First-principles data

Task: estimate the DFT-r2SCAN result for the (210) surface plane of InCa₃O in Pm3̄m, no. 221.
Answer: surface energy γ 0.9 J/m²

Q: What does DFT-r2SCAN give for the (310) surface plane of ordered Hg₀.₅Cd₀.₅In₂Se₄ in F4̄3m, no. 216?
A: The surface energy γ is 0.4 J/m².